| Formula | Case | Functional | Remark | Result |
|---|---|---|---|---|
| a-InGaZnO4 (cooling rate 270 K/ps) | hydroxyl's H at interstitial H (charge +1) | LAK on r2SCAN geometries | such values missed their lab check, which had only other elements; a learned potential made the glass; some sites include a lasting rearrangement of the glass | ²H C_Q magnitude (mean of 36 sites) 0.247 MHz; magnitude of the ²H NQCC C_Q, lowest of 36 sites 0.124 MHz; highest absolute value of C_Q(²H) across 36 sites 0.307 MHz; ²H C_Q magnitude std. dev. (1σ, 36 sites) 0.048 MHz; ²H C_Q magnitude (mean of the 7 sites on O bonded to 2 In and 1 Zn) 0.255 MHz |
| amorphous InGaZnO_x (In/Ga/Zn molar ratio 3/1/2) | hydroxyl's H at an O vacancy holding two H (charge +2) | LAK on r2SCAN geometries | such values missed their lab check, which had only other elements; a learned potential made the glass; some sites include a lasting rearrangement of the glass | ²H C_Q magnitude (mean of 7 sites) 0.233 MHz; magnitude of the ²H NQCC C_Q, lowest of 7 sites 0.136 MHz; highest absolute value of C_Q(²H) across 7 sites 0.304 MHz; ²H C_Q magnitude std. dev. (1σ, 7 sites) 0.064 MHz |